polar o-HfO2 with 3.12% of the cations replaced by Sr and 1.56% of the O sites left vacant as compensation, (111) film at -1% biaxial strain, one quasi-random Hf31SrO63 cell, uniform polarization reversal with the polar and spacer layers swapping roles
functional: r²SCAN
remark: not checked against measurements
switching barrier Eb: 73.2 meV per formula unit
energy of the switched state referenced to the as-built state, dopants staying on the same sites: 25.8 meV per formula unit
Ps = ΔP/2 along the c axis: 49.3 μC/cm2